First-principles data

PBEsol ΔSCF on r²SCAN+rVV10 geometries predicts that a surface Ti atom (bonded to 5 N, and to 2 C of the adsorbate; 0.1 Å below the adsorbate-free surface's top heavy atom; one of 2 alike) beside intact adsorbed pyridine on clean (100) surface of TiN (adsorption density 0.86 nm⁻²) (remark: its lab check passed, but had no case like this) has a core-level Ti 2p3/2 binding-energy shift (relative to the substrate's own line) of 0.08 eV.
r²SCAN ΔSCF on r²SCAN+rVV10 geometries predicts that a surface Ti atom (bonded to 8 Si, and to F of the adsorbate; level with the adsorbate-free surface's top heavy atom) beside intact adsorbed hexafluoroacetylacetone (enol) on TiSi2(001) (Strukturbericht C54, clean surface) (adsorption density 0.64 nm⁻²) (remark: its lab check passed, but had no case like this; the thin slab distorts; the surface is metastable, as it has a lower form) has a core-level Ti 2p3/2 binding-energy shift (relative to the substrate's own line) of 0.53 eV, an initial-state part of the Ti 2p3/2 shift (relative to the substrate's own line) of 0.90 eV and a final-state (screening) part of the Ti 2p3/2 shift (relative to the substrate's own line) of -0.37 eV.